Computed values

Q: What does a collision-limit estimate on CCSD(T)//PBE0-D3(BJ) give for the gas-phase reaction HfF(OMe)3 → HfF(OMe)2 + OMe (remark: not checked against measurements)?
A: The log10 of an upper bound on the high-pressure rate constant in s⁻¹ (200 °C) is -36.0, the log10 of an upper bound on the high-pressure rate constant in s⁻¹ (300 °C) is -26.3 and the log10 of an upper bound on the high-pressure rate constant in s⁻¹ (400 °C) is -19.4.

Q: What does a collision-limit estimate on CCSD(T)//PBE0-D3(BJ) give for the gas-phase reaction AlMeCl2(PMe3) → AlMeCl2 + PMe3 (remark: not checked against measurements)?
A: The log10 of an upper bound on the high-pressure rate constant in s⁻¹ (200 °C) is 5.3, the log10 of an upper bound on the high-pressure rate constant in s⁻¹ (300 °C) is 7.6 and the log10 of an upper bound on the high-pressure rate constant in s⁻¹ (400 °C) is 9.3.

Task: estimate the result of a collision-limit estimate on r²SCAN-D4//PBE0-D3(BJ) for the gas-phase reaction Fe(C5Me5)2 → Fe(C5Me5) + C5Me5 (remark: not checked against measurements; the functionals disagree widely).
Answer: log10 of an upper bound on the high-pressure rate constant in s⁻¹ (200 °C) -26.4, log10 of an upper bound on the high-pressure rate constant in s⁻¹ (300 °C) -17.7 and log10 of an upper bound on the high-pressure rate constant in s⁻¹ (400 °C) -11.7

Task: estimate the result of a collision-limit estimate on PBE0-D3(BJ) for the gas-phase reaction GaH2Me → GaH2 + Me (remark: not checked against measurements).
Answer: log10 of an upper bound on the high-pressure rate constant in s⁻¹ (200 °C) -16.6, log10 of an upper bound on the high-pressure rate constant in s⁻¹ (300 °C) -10.6 and log10 of an upper bound on the high-pressure rate constant in s⁻¹ (400 °C) -6.4

Q: What does a collision-limit estimate on PBE0-D3(BJ) give for the gas-phase reaction Mo(CO)5(CNMe) → Mo(CO)4(CNMe) + CO (CNMe: methyl isocyanide) (remark: not checked against measurements)?
A: The log10 of an upper bound on the high-pressure rate constant in s⁻¹ (200 °C) is -0.3, the log10 of an upper bound on the high-pressure rate constant in s⁻¹ (300 °C) is 3.0 and the log10 of an upper bound on the high-pressure rate constant in s⁻¹ (400 °C) is 5.3.

Q: What does a collision-limit estimate on CCSD(T)//PBE0-D3(BJ) give for the gas-phase reaction GaCl2(O2CH) → GaCl2 + O2CH (remark: not checked against measurements; a large T1 diagnostic; the program warned about an electronic state)?
A: The log10 of an upper bound on the high-pressure rate constant in s⁻¹ (200 °C) is -30.7, the log10 of an upper bound on the high-pressure rate constant in s⁻¹ (300 °C) is -22.0 and the log10 of an upper bound on the high-pressure rate constant in s⁻¹ (400 °C) is -15.8.

Q: What does a collision-limit estimate on r²SCAN-D4//PBE0-D3(BJ) give for the gas-phase reaction Ta(CF3)F4 → Ta(CF3)F3 + F (remark: not checked against measurements)?
A: The log10 of an upper bound on the high-pressure rate constant in s⁻¹ (200 °C) is -47.3, the log10 of an upper bound on the high-pressure rate constant in s⁻¹ (300 °C) is -36.0 and the log10 of an upper bound on the high-pressure rate constant in s⁻¹ (400 °C) is -28.1.

Task: estimate the result of a collision-limit estimate on CCSD(T)//PBE0-D3(BJ) for the gas-phase reaction ZrCp(OH)3 → ZrCp(OH)2 + OH (remark: not checked against measurements).
Answer: log10 of an upper bound on the high-pressure rate constant in s⁻¹ (200 °C) -36.3, log10 of an upper bound on the high-pressure rate constant in s⁻¹ (300 °C) -26.9 and log10 of an upper bound on the high-pressure rate constant in s⁻¹ (400 °C) -20.4

Q: What does a collision-limit estimate on CCSD(T)//PBE0-D3(BJ) give for the gas-phase reaction Mn(CO)5 → Mn(CO)4 + CO (remark: not checked against measurements; a ground state's spin is unsure; a large T1 diagnostic; the program warned about an electronic state; at the collision or kT/h limit)?
A: The log10 of an upper bound on the high-pressure rate constant in s⁻¹ (200 °C) is 13.0, the log10 of an upper bound on the high-pressure rate constant in s⁻¹ (300 °C) is 13.1 and the log10 of an upper bound on the high-pressure rate constant in s⁻¹ (400 °C) is 13.1.

Task: estimate the result of a collision-limit estimate on r²SCAN-D4//PBE0-D3(BJ) for the gas-phase reaction TaMe5 → TaMe4 + Me (remark: not checked against measurements).
Answer: log10 of an upper bound on the high-pressure rate constant in s⁻¹ (200 °C) -5.4, log10 of an upper bound on the high-pressure rate constant in s⁻¹ (300 °C) -1.2 and log10 of an upper bound on the high-pressure rate constant in s⁻¹ (400 °C) 1.7

Q: What does a collision-limit estimate on ωB97M(2)//PBE0-D3(BJ) give for the gas-phase reaction LaCp2(iPr) → LaCp2 + iPr (remark: not checked against measurements)?
A: The log10 of an upper bound on the high-pressure rate constant in s⁻¹ (200 °C) is -5.4, the log10 of an upper bound on the high-pressure rate constant in s⁻¹ (300 °C) is -0.8 and the log10 of an upper bound on the high-pressure rate constant in s⁻¹ (400 °C) is 2.4.

Task: estimate the result of a collision-limit estimate on r²SCAN-D4//PBE0-D3(BJ) for the gas-phase reaction Sr(Me-amd)2 → Sr(Me-amd) + Me-amd (Me-amd: N,N'-dimethylacetamidinato) (remark: not checked against measurements).
Answer: log10 of an upper bound on the high-pressure rate constant in s⁻¹ (200 °C) -20.5, log10 of an upper bound on the high-pressure rate constant in s⁻¹ (300 °C) -13.3 and log10 of an upper bound on the high-pressure rate constant in s⁻¹ (400 °C) -8.3

Task: estimate the result of a collision-limit estimate on ωB97M-V//PBE0-D3(BJ) for the gas-phase reaction CaMe2 → CaMe + Me (remark: not checked against measurements).
Answer: log10 of an upper bound on the high-pressure rate constant in s⁻¹ (200 °C) -8.6, log10 of an upper bound on the high-pressure rate constant in s⁻¹ (300 °C) -4.3 and log10 of an upper bound on the high-pressure rate constant in s⁻¹ (400 °C) -1.3

Task: estimate the result of a collision-limit estimate on PBE0-D3(BJ) for the gas-phase reaction WOCl4(PH3) → WOCl4 + PH3 (remark: not checked against measurements).
Answer: log10 of an upper bound on the high-pressure rate constant in s⁻¹ (200 °C) 12.0 and log10 of an upper bound on the high-pressure rate constant in s⁻¹ (300 °C) 12.9

Q: What does a collision-limit estimate on PBE0-D3(BJ) give for the gas-phase reaction Hf(OMe)3(SH) → Hf(OMe)3 + SH (remark: not checked against measurements)?
A: The log10 of an upper bound on the high-pressure rate constant in s⁻¹ (200 °C) is -25.2, the log10 of an upper bound on the high-pressure rate constant in s⁻¹ (300 °C) is -17.6 and the log10 of an upper bound on the high-pressure rate constant in s⁻¹ (400 °C) is -12.3.

Task: estimate the result of a collision-limit estimate on PBE0-D3(BJ) for the gas-phase reaction Cr(PF3)5 → Cr(PF3)4 + PF3 (remark: not checked against measurements).
Answer: log10 of an upper bound on the high-pressure rate constant in s⁻¹ (200 °C) -0.1, log10 of an upper bound on the high-pressure rate constant in s⁻¹ (300 °C) 3.3 and log10 of an upper bound on the high-pressure rate constant in s⁻¹ (400 °C) 5.7

Q: What does a collision-limit estimate on ωB97M(2)//PBE0-D3(BJ) give for the gas-phase reaction [Ag(iPr-amd)]2 → 2 Ag(iPr-amd) (iPr-amd: N,N'-diisopropylacetamidinato) (remark: not checked against measurements)?
A: The log10 of an upper bound on the high-pressure rate constant in s⁻¹ (200 °C) is -14.1, the log10 of an upper bound on the high-pressure rate constant in s⁻¹ (300 °C) is -7.9 and the log10 of an upper bound on the high-pressure rate constant in s⁻¹ (400 °C) is -3.6.

Task: estimate the result of a collision-limit estimate on r²SCAN-D4//PBE0-D3(BJ) for the gas-phase reaction La(C5Me5)3 → La(C5Me5)2 + C5Me5 (remark: not checked against measurements; the functionals disagree widely).
Answer: log10 of an upper bound on the high-pressure rate constant in s⁻¹ (200 °C) -5.5, log10 of an upper bound on the high-pressure rate constant in s⁻¹ (300 °C) -0.5 and log10 of an upper bound on the high-pressure rate constant in s⁻¹ (400 °C) 3.0

Q: What does a collision-limit estimate on r²SCAN-D4//PBE0-D3(BJ) give for the gas-phase reaction CuCp(CNMe) → CuCp + CNMe (CNMe: methyl isocyanide) (remark: not checked against measurements)?
A: The log10 of an upper bound on the high-pressure rate constant in s⁻¹ (200 °C) is -11.7, the log10 of an upper bound on the high-pressure rate constant in s⁻¹ (300 °C) is -6.5 and the log10 of an upper bound on the high-pressure rate constant in s⁻¹ (400 °C) is -2.9.